Formula & Symmetry & Case & Method & Remark & Result \\
\hline
ordered AgGaSe$_{1.5}$S$_{0.5}$ & #5 & H$_{\mathrm{i}}$ defect, at the allowed chemical potentials that minimize its formation energy & r2SCAN with HSE06 band edges & - & formation energy (charge +1, Fermi level at VBM) 0.53 eV; formation energy (charge -1, Fermi level at VBM) 3.34 eV \\
calcium azide & #70 & H$_{\mathrm{i}}$ defect, atomic chemical potentials pinned by the products of host decomposition & r2SCAN with HSE06 band edges & - & ΔH$_f$ (E$_F$ = E$_{VBM}$ + E$_g$/2) 1.86 eV \\
Ba3LaIrO6 & R-3c & (10-11) surface, ending in half a plane of Ir over O & r2SCAN meta-GGA & - & calculated forbidden gap width at the crystal surface 0.09 eV \\
Mn3Ni2RhP3 & Amm2 & (011) surface, ending in Mn over P and Rh and, on the other side, ending in Mn over P and Ni & r2SCAN meta-GGA & - & γ$_{avg}$ 1.51 J/m²; average isotropic surface stress (positive = tensile) 2.5 N/m \\
L12 AuCu$_3$(110) slab & #221 & top layer 2 Cu, then CuAu & r2SCAN meta-GGA & - & work function Φ 4.40 eV \\
ordered CuIn$_{0.5}$Al$_{0.5}$S$_2$ & #82 & H$_{\mathrm{i}}$ defect, at the allowed chemical potentials that minimize its formation energy & r2SCAN with HSE06 band edges & - & formation energy (charge +1, Fermi level at VBM) 0.73 eV; formation energy (charge -1, Fermi level at VBM) 3.36 eV \\
AsBiIr$_2$Ti$_2$ & #6 & V$_{\mathrm{Ti}}$ defect, on the 1b lattice site at 0.61, 0.5, 0.88 & HSE06 hybrid DFT & - & (+2/+1) thermodynamic transition level above the valence band edge 0.25 eV; (+2/+1) thermodynamic transition level below the conduction band edge 0.99 eV; (+1/0) thermodynamic transition level above the valence band edge 0.30 eV; (+1/0) thermodynamic transition level below the conduction band edge 0.95 eV; (0/−1) thermodynamic transition level above the valence band edge 0.31 eV; (0/−1) thermodynamic transition level below the conduction band edge 0.94 eV \\
CuZn3InS5 & P1 & In on Zn's site, site 1a at 0.0 0.2 0.4 & r2SCAN with HSE06 band edges & - & (+1/0) thermodynamic transition level above the valence band edge 2.14 eV; (+1/0) thermodynamic transition level below the conduction band edge 0.03 eV \\
Ge & - & V migration by the interstitial mechanism, diamond-cubic, charge +1, unpaired electrons: 4 & r2SCAN meta-GGA & - & activation energy for 3D migration 0.66 eV \\
LaO$_{12}$Sb$_5$ & #166 & V$_{\mathrm{La}}$ defect, at the allowed chemical potentials that minimize its formation energy & r2SCAN with HSE06 band edges & further charges may be stable & ΔH$_f$ (E$_F$ = E$_{VBM}$ + E$_g$/2) 2.95 eV \\
HgZn3Se4 & Pmn21 & neutral Hg vacancy, Hg-rich & r2SCAN+rVV10 & - & formation energy 2.37 eV \\
alpha-alumina & - & (Zn$_{\mathrm{Al}}$–C$_{\mathrm{Al}}$) defect complex & HSE06 hybrid DFT & C_Al–Zn_Al(-3) has rearranged away from the named sites; the host may rearrange around C_Al–Zn_Al(-3); the host may rearrange around C_Al(-2) & association energy (C$_{\mathrm{Al}}^{-2}$ + Zn$_{\mathrm{Al}}^{-1}$ -> (C$_{\mathrm{Al}}$-Zn$_{\mathrm{Al}}$)$^{-3}$, positive if bound) 0.11 eV \\
Ca$_4$Te$_3$ & #166 & - & r2SCAN+rVV10 & - & E$_{exf}$ per unit area 85.4 meV/Å^2; exfoliation energy per atom 205 meV per atom; N(E$_F$) of the monolayer 0.57 per eV per atom; Φ$_{monolayer}$ 3.75 eV; single-layer thickness (outermost atoms, center to center) 11.27 Å \\
SnO & Pmn21 & C on O's site & HSE06 hybrid DFT & further charges may be stable & (+4/+3) thermodynamic transition level above the valence band edge 0.03 eV; (+4/+3) thermodynamic transition level below the conduction band edge 2.05 eV; (+3/+2) thermodynamic transition level above the valence band edge 0.25 eV; (+3/+2) thermodynamic transition level below the conduction band edge 1.83 eV; (+2/+1) thermodynamic transition level above the valence band edge 0.50 eV; (+2/+1) thermodynamic transition level below the conduction band edge 1.58 eV \\
fcc iridium & #225 & isolated Ru solute atom & r2SCAN meta-GGA & it replaces Ir & enthalpy of dissolution of the solute from its elemental form -0.19 eV; heat of solution ΔH$_{sol}$ at the solubility limit 0.09 eV; volume change ΔV -0.7 Å³ per solute atom; strongest solute–vacancy binding energy among neighboring sites -0.14 eV \\
zircon-type hafnium silicate & - & (H$_{\mathrm{i}}$–H$_{\mathrm{i}}$) defect complex & r2SCAN meta-GGA & - & (+2/0) thermodynamic transition level above the valence band edge 2.93 eV; (0/−2) thermodynamic transition level above the valence band edge 4.63 eV \\
Rb3Pr3P4S16 & P-1 & S vacancy, site 2i at 0.27 0.08 0.7 & r2SCAN+rVV10 with HSE06 band edges & further charges may be stable; 4f levels left out & (+2/+1) thermodynamic transition level above the valence band edge 0.38 eV; (+2/+1) thermodynamic transition level below the conduction band edge 2.89 eV; (+1/0) thermodynamic transition level above the valence band edge 0.87 eV; (+1/0) thermodynamic transition level below the conduction band edge 2.40 eV \\
AlH$_4$KO$_{14}$P$_4$(010) slab & #2 & top layer a half-occupied layer of KH$_2$, then O, from the bulk band edges & HSE06 hybrid DFT & - & conduction band minimum below the vacuum level -0.15 eV \\
carbon & #227 & diffusion of C-site Se via C vacancies, diamond-cubic, net charge 0 & r2SCAN meta-GGA & r2SCAN's barrier changed by +0.40 eV from the smaller supercell to the larger, so it may not be converged in the cell's size; The program warned of excitonic_instability at the lowest form or on the highest hop, so an electronic state may not be the lowest; At the highest saddle the closed shell isn't the lowest electronic state & migration barrier for 3D diffusion 8.86 eV \\
barium telluride & #194 & V$_{\mathrm{Ba}}$ defect & r2SCAN+rVV10 with HSE06 band edges & - & PL band width W(300 K) for electron capture by the -1 state 0.28 eV \\
Al$_9$LaMg$_2$(01$\bar{1}$2) slab & #166 & top layer 3 Al, then Mg & r2SCAN meta-GGA & - & surface energy 0.86 J/m² \\
bixbyite In2O3 & Ia-3 & Mo on In's site, site 24d at 0.28 0 0.25 & r2SCAN with HSE06 band edges & further charges may be stable & (+3/+2) thermodynamic transition level above the valence band edge 1.76 eV; (+3/+2) thermodynamic transition level below the conduction band edge 0.84 eV \\
Au$_2$Se$_4$SnSr & #23 & Sn$_{\mathrm{Sr}}$ defect, at the allowed chemical potentials that minimize its formation energy & r2SCAN+rVV10 with HSE06 band edges & further charges may be stable & ΔH$_f$ (E$_F$ = E$_{VBM}$ + E$_g$/2) 0.58 eV \\
SnS0.5Te0.5 & Pnma & random alloy & r2SCAN+rVV10 & - & enthalpy of mixing 29.1 meV per atom; alloy interaction parameter 0.233 eV per shared site; crystallographic density D$_x$ 5.72 g/cm³; volume expansion relative to Vegard's rule 2.1 % \\